| compound | space group | method | result |
|---|---|---|---|
| ZrPdP | #62 | r2SCAN | number of electrons in occupied 4d states per Zr atom 3.2; centroid of the occupied Zr 4d PDOS (E$_F$ = 0) -3.04 eV; number of electrons in occupied 4d states per Pd atom 9.1; centroid of the occupied Pd 4d PDOS (E$_F$ = 0) -4.31 eV; number of electrons in occupied 3p states per P atom 3.8; centroid of the occupied P 3p PDOS (E$_F$ = 0) -4.94 eV |
| La$_4$IrPTe$_2$ | #10 | r2SCAN+rVV10 | R(450 nm) 38 %; R(550 nm) 38 %; R(633 nm) 33 %; R(650 nm) 32 % |
| La$_2$ONBr | #12 | r2SCAN shifted to the HSE06 gap | static refractive index n(0) 2.14; high-frequency relative permittivity 4.58; refractive index n (λ = 589 nm) 2.22; long-wavelength Δn 0.150; birefringence Δn at 589 nm 0.162; reciprocal dispersive power 20 |
| Mg$_2$CdBr$_6$·12H$_2$O | #148 | HSE06 | theoretical band-gap energy 4.89 eV |